| Formula | Symmetry | Method | Result |
|---|---|---|---|
| Br$_6$CuRbTl | P1 | r2SCAN+rVV10 shifted to the HSE06 gap | refractive index at 589 nm in a direction 14° from the a axis 1.52; n (λ = 589 nm, E at 32° to c) 2.19; principal refractive index at 589 nm (38° from b) 2.34 |
| rhombohedral HoNa4Sc3Se8 | R-3m | r2SCAN shifted to the HSE06 gap | refractive index perpendicular to the c axis at 589 nm 2.76; real part of the refractive index for E ∥ c at 589 nm 2.48 |
| EuGd2BeO5 | P21/c | r2SCAN shifted to the HSE06 gap | n$_b$(589 nm) 2.16; real part of the refractive index for E ∥ c at 589 nm 2.16; n$_a$(589 nm) 2.23 |
| Cs$_3$H$_9$Rh$_2$ | P6$_3$/mmc | r2SCAN shifted to the HSE06 gap | refractive index perpendicular to the c axis at 589 nm 1.78; real part of the refractive index for E ∥ c at 589 nm 1.97 |
| AgCdVO4 | Pnma | r2SCAN shifted to the HSE06 gap | n$_a$(589 nm) 2.15; n$_b$(589 nm) 2.29; real part of the refractive index for E ∥ c at 589 nm 2.21 |
| Ce$_2$N$_6$PuTa | P2$_1$/c | r2SCAN shifted to the HSE06 gap | n (λ = 589 nm, E at 13° to c) 3.97; refractive index at 589 nm in a direction 48° from the a axis 4.21; n$_b$(589 nm) 4.28 |
| Bi$_2$O$_5$Zr | Pnma | r2SCAN shifted to the HSE06 gap | n$_a$(589 nm) 2.71; n$_b$(589 nm) 2.71; real part of the refractive index for E ∥ c at 589 nm 2.55 |
| Ba2Sr2Bi2Se | I4/mmm | r2SCAN shifted to the HSE06 gap+SOC | refractive index perpendicular to the c axis at 589 nm 2.95; real part of the refractive index for E ∥ c at 589 nm 3.29 |